First-principles data

We ran r2SCAN+rVV10 on a gain peak (mostly the antisymmetric Ge-H stretch of GeH3 bonded to Ge) in the infrared difference spectrum (after less before, reacting groups only, field normal to the surface, 20 cm-1 line width) of the step GeH4(g) → GeH3* + H* (at neighbouring atoms of two dimers in one row (bare Ge and bare Ge)) on clean (2 × 1) Si(001) surface (cell area 2.4 nm²) (remark: not checked against measurements; this method's intensities are noisy on Si and Ge, and weak ones by twofold or more; the product may have lower forms) and found that its IR intensity gained per cell (single-line equivalent at equal height) is 9.3 km/mol.
We ran r2SCAN+rVV10 on a gain peak (mostly the Mo-N stretch of N bonded to Mo and Si) in the infrared difference spectrum (after less before, reacting groups only, field normal to the surface, 20 cm-1 line width) of the step N-H* + MoCl5 → N-MoCl4* + HCl on β-Si3N4(0001) surface terminated with 6.0 NH2 and 6.0 NH per nm² (cell area 1.5 nm²) (remark: not checked against measurements; the product may have lower forms) and found that its IR intensity gained per cell (single-line equivalent at equal height) is 140 km/mol.
We ran r2SCAN+rVV10 on a gain peak (mostly the symmetric C-H stretch of CH3 bonded to N) in the infrared difference spectrum (after less before, reacting groups only, field normal to the surface, 20 cm-1 line width) of the step Hf(NMe2)4 → Hf(NMe2)3* + NMe2* on Ru(0001) (clean) (cell area 1.0 nm²) (remark: not checked against measurements; the product may have lower forms) and found that its IR intensity gained per cell (single-line equivalent at equal height) is 26 km/mol.
We ran r2SCAN+rVV10 on a gain peak (mostly the O-H stretch of hydrogen-bonded OH bonded to two Hf; the lower in wavenumber of 2 such) in the infrared difference spectrum (after less before, reacting groups only, field normal to the surface, 20 cm-1 line width) of the step O-H* + SiMe3(NMe2) → O-SiMe3* + HNMe2 on hydroxylated (001) face of monoclinic-phase HfO2 with bridge-bonded OH at an areal density of 7.6 nm⁻² (cell area 1.1 nm²) (remark: not checked against measurements; the product may have lower forms) and found that its IR intensity gained per cell (single-line equivalent at equal height) is 5.3 km/mol.
We ran r2SCAN+rVV10 on a gain peak (mostly the antisymmetric deformation of CH3 bonded to N) in the infrared difference spectrum (after less before, reacting groups only, field normal to the surface, 20 cm-1 line width) of the step Ge-H* + SiMe3(NMe2) → Ge-NMe2* + SiHMe3 on 2×1-reconstructed (100) face of germanium with one hydrogen atom chemisorbed on every dimer atom (cell area 1.3 nm²) (remark: not checked against measurements; this method's intensities are noisy on Si and Ge, and weak ones by twofold or more; the product may have lower forms) and found that its IR intensity gained per cell (single-line equivalent at equal height) is 5.4 km/mol.
When a gain peak (mostly the O-H stretch of weakly hydrogen-bonded OH bonded to Si) in the infrared difference spectrum (after less before, reacting groups only, field normal to the surface, 20 cm-1 line width) of the step O-HfCl3* + N2H4 → O-HfCl2(NHNH2)* + HCl (earlier: HfCl4 binds at O-H and loses Cl as HCl) on hydroxylated (101) face of α-cristobalite SiO2 with 4.9 OH nm⁻² present as single silanols (cell area 1.6 nm²) is calculated with r2SCAN+rVV10 (remark: not checked against measurements; the product may have lower forms), the IR intensity gained per cell (single-line equivalent at equal height) is 100 km/mol.
We ran r2SCAN+rVV10 on a gain peak (mostly the symmetric C-H stretch of CH3 bonded to Si) in the infrared difference spectrum (after less before, reacting groups only, field normal to the surface, 20 cm-1 line width) of the step SiMe3(NMe2) → SiMe3* + NMe2* on bare AlN(10-10) (cell area 0.9 nm²) (remark: not checked against measurements; the product may have lower forms) and found that its IR intensity gained per cell (single-line equivalent at equal height) is 18 km/mol.